When MoI₄(g) + 4 SiH(CH₃)₃(g) → Mo(s) + 4 SiI(CH₃)₃(g) + 2 H₂(g) is calculated with rev-vdW-DF2 (remark: this method missed its lab check, putting depositions too far uphill), the reaction energy (electronic) is -2.63 eV, the ΔG_rxn (200 °C, each gas at 1 bar) is -2.97 eV, the ΔG_rxn (300 °C, each gas at 1 bar) is -3.03 eV and the ΔG_rxn (400 °C, each gas at 1 bar) is -3.10 eV. When the deposition of solid Rh from Rh(CH₂CHCH₂)₃ vapor and 51/2 equiv of O₃ gas with release of 9 CO₂, 51/2 O₂ and 15/2 H₂O as gases is calculated with rev-vdW-DF2 (remark: this method missed its lab check, putting depositions too far uphill), the reaction energy (electronic) is -87.90 eV, the ΔG_rxn (200 °C, each gas at 1 bar) is -98.09 eV, the ΔG_rxn (300 °C, each gas at 1 bar) is -100.31 eV and the ΔG_rxn (400 °C, each gas at 1 bar) is -102.48 eV. We ran rev-vdW-DF2 on the reaction Co(CH2CHCH2)(CO)3(g) + 2 SiH3N(CH3)2(g) → CoSi2(s) + CH3CHCH2(g) + 2 HN(CH3)2(g) + 3 CO(g) + 3/2 H2(g) (remark: this method missed its lab check, putting depositions too far uphill) and found that its reaction energy (electronic) is 0.78 eV, its ΔG_rxn (200 °C, each gas at 1 bar) is -2.05 eV, its ΔG_rxn (300 °C, each gas at 1 bar) is -2.63 eV and its ΔG_rxn (400 °C, each gas at 1 bar) is -3.20 eV. When the reaction 1/2 [IrCl3]2(g) + 3/2 SiH(CH3)3(g) → Ir(s) + 3/2 SiCl(CH3)3(g) + 3/2 HCl(g) is calculated with r²SCAN+rVV10//rev-vdW-DF2 (remark: this method missed its lab check, putting depositions too far uphill), the reaction energy (electronic) is -3.63 eV, the ΔG_rxn (200 °C, each gas at 1 bar) is -4.22 eV, the ΔG_rxn (300 °C, each gas at 1 bar) is -4.33 eV and the ΔG_rxn (400 °C, each gas at 1 bar) is -4.45 eV. We ran RPBE//rev-vdW-DF2 on the reaction Ru(acac)2(CO)2(g) + 19/2 O2(g) → Ru(s) + 6 CO2(g) + 6 CO(g) + 7 H2O(g) (acac: acetylacetonate) (remark: this method missed its lab check, putting depositions too far uphill) and found that its reaction energy (electronic) is -32.89 eV, its ΔG_rxn (200 °C, each gas at 1 bar) is -39.14 eV, its ΔG_rxn (300 °C, each gas at 1 bar) is -40.38 eV and its ΔG_rxn (400 °C, each gas at 1 bar) is -41.61 eV. When the reaction Nb(N(CH3)2)5(g) + Si2H6(g) → NbSi2(s) + 5 CH3NCH2(g) + 11/2 H2(g) is calculated with optB88-vdW//rev-vdW-DF2 (remark: this method missed its lab check, putting depositions too far uphill), the reaction energy (electronic) is 4.98 eV, the ΔG_rxn (200 °C, each gas at 1 bar) is -1.60 eV, the ΔG_rxn (300 °C, each gas at 1 bar) is -2.77 eV and the ΔG_rxn (400 °C, each gas at 1 bar) is -3.94 eV. When the reaction Sc(MeCp)3(g) + 3 Al(C2H5)3(g) → Al3Sc(s) + 3 cyclo[C(CH2)CHCHCHCH](g) + 9 C2H4(g) + 6 H2(g) is calculated with r²SCAN+rVV10//rev-vdW-DF2 (remark: this method missed its lab check, putting depositions too far uphill), the reaction energy (electronic) is 15.01 eV, the ΔG_rxn (200 °C, each gas at 1 bar) is 4.49 eV, the ΔG_rxn (300 °C, each gas at 1 bar) is 2.66 eV and the ΔG_rxn (400 °C, each gas at 1 bar) is 0.85 eV. When the net ALD reaction Pt(CH₂CHCH₂)₂(g) + 1/2 Si₂H₆(g) → PtSi(s) + 1/2 H₂(g) + 2 CH₃CHCH₂(g) is calculated with r²SCAN+rVV10//rev-vdW-DF2 (remark: this method missed its lab check, putting depositions too far uphill), the reaction energy (electronic) is -3.65 eV, the ΔG_rxn (200 °C, each gas at 1 bar) is -4.28 eV, the ΔG_rxn (300 °C, each gas at 1 bar) is -4.44 eV and the ΔG_rxn (400 °C, each gas at 1 bar) is -4.59 eV. When the reaction Ta(CH3)3Cl2(g) + 25/2 SiH2Cl2(g) → TaSi2(s) + 15/2 SiHCl3(g) + 3 SiH3CH3(g) + 2 H2(g) + 9/2 HCl(g) is calculated with optB88-vdW//rev-vdW-DF2 (remark: this method missed its lab check, putting depositions too far uphill), the reaction energy (electronic) is 0.58 eV, the ΔG_rxn (200 °C, each gas at 1 bar) is -0.92 eV, the ΔG_rxn (300 °C, each gas at 1 bar) is -1.20 eV and the ΔG_rxn (400 °C, each gas at 1 bar) is -1.50 eV. We ran RPBE//rev-vdW-DF2 on the reaction 5 Al3Sc(s) + [Al(N(CH3)2)3]2(g) → 4 Al4C3(s) + AlN(s) + 5 ScN(s) + 18 H2(g) (remark: this method missed its lab check, putting depositions too far uphill) and found that its reaction energy (electronic) is -4.86 eV, its ΔG_rxn (200 °C, each gas at 1 bar) is -17.83 eV, its ΔG_rxn (300 °C, each gas at 1 bar) is -19.65 eV and its ΔG_rxn (400 °C, each gas at 1 bar) is -21.53 eV. We ran RPBE//rev-vdW-DF2 on the deposition of MoSi₂(s) from MoF₅(g) and 13/2 SiHCl₃(g), releasing 13/4 SiCl₄(g), 5/4 SiF₄(g) and 13/2 HCl(g) (remark: this method missed its lab check, putting depositions too far uphill) and found that its reaction energy (electronic) is -1.54 eV, its ΔG_rxn (200 °C, each gas at 1 bar) is -3.11 eV, its ΔG_rxn (300 °C, each gas at 1 bar) is -3.42 eV and its ΔG_rxn (400 °C, each gas at 1 bar) is -3.73 eV. We ran optB88-vdW//rev-vdW-DF2 on the reaction TiBr₄(g) + 2 SiH₄(g) → TiSi₂(s) + 2 H₂(g) + 4 HBr(g), per TiBr₄ consumed (remark: this method missed its lab check, putting depositions too far uphill) and found that its reaction energy (electronic) is 3.47 eV, its ΔG_rxn (200 °C, each gas at 1 bar) is 1.68 eV, its ΔG_rxn (300 °C, each gas at 1 bar) is 1.34 eV and its ΔG_rxn (400 °C, each gas at 1 bar) is 1.00 eV. When the reaction 3 Al(CH3CH(CH2)CH3)3(g) + TaCp(CO)4(g) → Al3Ta(s) + CpH(g) + 4 CH3CH(CH3)CH3(g) + 5 CH3C(CH2)CH3(g) + 4 CO(g) is calculated with RPBE//rev-vdW-DF2 (remark: this method missed its lab check, putting depositions too far uphill), the reaction energy (electronic) is 1.02 eV, the ΔG_rxn (200 °C, each gas at 1 bar) is -6.54 eV, the ΔG_rxn (300 °C, each gas at 1 bar) is -8.00 eV and the ΔG_rxn (400 °C, each gas at 1 bar) is -9.44 eV. We ran rev-vdW-DF2 on the reaction 15/2 Mo3Si(s) + Mo(N(CH3)2)4(g) → 3/2 Mo5Si3(s) + Si3N4(s) + 8 Mo2C(s) + 12 H2(g) (remark: this method missed its lab check, putting depositions too far uphill) and found that its reaction energy (electronic) is -5.75 eV, its ΔG_rxn (200 °C, each gas at 1 bar) is -14.14 eV, its ΔG_rxn (300 °C, each gas at 1 bar) is -15.34 eV and its ΔG_rxn (400 °C, each gas at 1 bar) is -16.57 eV. We ran RPBE//rev-vdW-DF2 on the reaction 3 RhCl(PF3)2(g) + 11 SiH3Cl(g) → Rh3Si4(s) + 6 PF3(g) + 7 SiCl2(g) + 33/2 H2(g) (remark: this method missed its lab check, putting depositions too far uphill) and found that its reaction energy (electronic) is 2.36 eV, its ΔG_rxn (200 °C, each gas at 1 bar) is -7.99 eV, its ΔG_rxn (300 °C, each gas at 1 bar) is -9.89 eV and its ΔG_rxn (400 °C, each gas at 1 bar) is -11.80 eV. We ran r²SCAN+rVV10//rev-vdW-DF2 on the reaction 1/2 [Cu(iPr-amd)]2(g) + 3 AlH3(N(CH3)3)(g) → CuAl2(s) + AlH2(iPr-amd)(g) + 3 N(CH3)3(g) + 7/2 H2(g) (iPr-amd: N,N'-diisopropylacetamidinate) (remark: this method missed its lab check, putting depositions too far uphill) and found that its reaction energy (electronic) is -1.63 eV, its ΔG_rxn (200 °C, each gas at 1 bar) is -4.29 eV, its ΔG_rxn (300 °C, each gas at 1 bar) is -4.80 eV and its ΔG_rxn (400 °C, each gas at 1 bar) is -5.31 eV.